Computed values

Crystal & Symmetry & Theory & Remark & Energy relative to zinc blende [meV/atom] \\
\hline
SiGe & P-3m1 & HSE06 & doubtful: it includes the strain energy of another functional's geometry & 13.92 \\
CdO & R3m & revTPSS & - & -8.52 \\
WZ AlAs & - & PBEsol & - & 5.16 \\
AlSb & P63/mmc & HSE06 & doubtful: it includes the strain energy of another functional's geometry & 266.3 \\
AlP & #136 & BLYP & - & 61.93 \\
beta-BeO & - & r2SCAN0 & doubtful: it includes the strain energy of another functional's geometry & 7.45 \\
MgSe & #160 & LDA & - & -3.20 \\
rock-salt ZnTe & Fm-3m & SCAN & doubtful: it includes the strain energy of another functional's geometry & 337.6 \\